Calculated properties

compound & case & method & remark & result \\
\hline
a-SiO$_{2}$ with an OH site density of 4.1 sites/nm² & isopropoxodimethylaluminium adsorbed on a full inhibitor layer of bis(dimethylamino)dimethylsilane (bound by SiMe2(NMe2)2 + H* → SiC4H12N* + C2H7N; 2.1 per nm²), less one molecule per cell,, 1.45 nm² surface unit cell & transition-state theory on optB88-vdW//r2SCAN+rVV10 & not checked against measurements; one patch of a glass that a learned potential made; the reference layer relaxed to a lower form; the slab has a lower form; with estimated vibrations & Arrhenius activation energy of molecular desorption (250 °C) 1.63 eV; log10 of the rate constant of molecular desorption in s⁻¹ (150 °C) -0.2; log10 of the rate constant of molecular desorption in s⁻¹ (250 °C) 3.5; log10 of the rate constant of molecular desorption in s⁻¹ (350 °C) 6.0 \\
β-Si3N4(0001) with 6.0 OH and 6.0 NH per nm² & bis(cyclopentadienyl)dimethylhafnium adsorbed, 1.50 nm² cell & transition-state theory on optB88-vdW//r2SCAN+rVV10 & not checked against measurements; the slab has a lower form & Arrhenius activation energy of molecular desorption (250 °C) 0.68 eV; log10 of the rate constant of molecular desorption in s⁻¹ (150 °C) 9.5; log10 of the rate constant of molecular desorption in s⁻¹ (250 °C) 11.1; log10 of the rate constant of molecular desorption in s⁻¹ (350 °C) 12.1; log10 of the rate constant of molecular desorption in s⁻¹ (450 °C) 12.9 \\